Ba2GeO4 (space group I4/mmm) (+2% uniaxial strain along [001]) was studied in HISS, where its lowest q = 0 optical phonon frequency ν_opt (minus sign if imaginary) equals 105.7 cm-1.
Within PBEsol+D3(BJ), Cl2IRb (space group P6_3/mmc, No. 194) is found to have a hole conductivity effective mass (directional harmonic mean) of 1.786 mₑ, an elastic stiffness coefficient c11 of 11.35 GPa, an elastic stiffness coefficient c12 of 10.01 GPa, an elastic stiffness coefficient c13 of 12.59 GPa and an elastic stiffness coefficient c33 of 21.81 GPa.
Mg3Ti4Al (space group P4/mmm) (on the lattice of Mg3Sc4Al) was studied in optB86b-vdW, where its electronic density of states near the Fermi level (within about 0.2 eV) equals 1.095 states/eV per atom, its spin polarization P close to the Fermi level equals 21.21 % and its largest local magnetic moment (spin contribution) equals 0.763 μ_B.
AsBaBeH (space group P3m1, No. 156) was studied in DFT-r2SCAN, where its volumetric mass density equals 4.982 g/cm^3, its nearest-neighbor distance averaged over all atoms equals 1.955 angstrom, its a-axis lattice constant equals 4.129 angstrom, its c lattice constant equals 5.017 angstrom and its average Ba-site bond length (3 nearest neighbors) equals 2.502 angstrom.